Computed values

[r²SCAN] an O vacancy holding one H in amorphous In-Zn oxide (In:Zn = 1:3), charge +1, with H bonded to Zn at 1.69 Å, Zn at 1.79 Å, and 2.84 Å from the nearest O (remark: a learned potential made the glass; this method's wavenumbers just missed their lab check): maximum harmonic vibrational wavenumber of H = 1256 1/cm, Bader net charge on hydrogen = -0.46 e
[r²SCAN] interstitial H in amorphous InGaZnO4 of low density (5.53 g/cm³), charge -1, with H bonded to Zn at 1.64 Å, Ga at 1.96 Å, and 2.57 Å from the nearest O (remark: a learned potential made the glass; this method's wavenumbers just missed their lab check): maximum harmonic vibrational wavenumber of H = 1464 1/cm, Bader net charge on hydrogen = -0.44 e
[r²SCAN] one H atom captured in an O vacancy in a-InGaZnO_x (In:Ga:Zn = 2:1:1), charge -1, with H bonded to Zn at 1.80 Å, In at 1.98 Å, Zn at 2.07 Å, Zn at 2.17 Å, and 2.40 Å from the nearest O (remark: a learned potential made the glass; this method's wavenumbers just missed their lab check): maximum harmonic vibrational wavenumber of H = 1184 1/cm, Bader net charge on hydrogen = -0.49 e
[r²SCAN] single H trapped at an O vacancy in amorphous Ga–Zn–O with an Ga:Zn cation ratio of 2:1, +1 charge state, H–Ga and H–Zn bond lengths 1.68 and 1.71 Å, shortest H···O distance 2.60 Å (remark: a learned potential made the glass; this method's wavenumbers just missed their lab check): maximum harmonic vibrational wavenumber of H = 1583 1/cm, Bader net charge on hydrogen = -0.43 e